## Ba₃SrAu₂O (barium strontium gold oxide) in P1
r²SCAN results
remark: doubtful: it includes the strain energy of another functional's geometry
energy relative to the Immm ordering: 11.86 meV atom⁻¹

## Ba₂SrO₃ (barium strontium oxide) in C2/m, C2 configuration
LDA results
remark: doubtful: it includes the strain energy of another functional's geometry
energy relative to the Immm ordering: -1.334 meV atom⁻¹

## BaSr2O3 in C2/m
HSE results
energy relative to the Immm ordering: -1.378 meV atom⁻¹

## Y₃PS₂ in C2/c
vdW-DF2 results
remark: doubtful: it includes the strain energy of another functional's geometry
energy relative to the Immm ordering: 0.161 meV atom⁻¹

## In2GaSb3 in C2/m, C2/m order
rev-vdW-DF2 results
remark: doubtful: it includes the strain energy of another functional's geometry
energy relative to the Immm ordering: -3.711 meV atom⁻¹

## AgSn₂Se₃ (silver tin selenide) in C2/m, C2/m configuration
WC results
remark: doubtful: it includes the strain energy of another functional's geometry
energy relative to the Immm ordering: 1.812 meV atom⁻¹

## Cd₂SnS₃ (cadmium tin sulfide) in C2/c
vdW-DF3-opt2 results
remark: doubtful: it includes the strain energy of another functional's geometry
energy relative to the Immm ordering: -9.872 meV atom⁻¹

## Ba₆Au₃Sb₂As in C2/m, C2/m configuration
r2SCAN+D4+SOC results
remark: doubtful: it includes the strain energy of another functional's geometry
energy relative to the Immm ordering: 0.196 meV atom⁻¹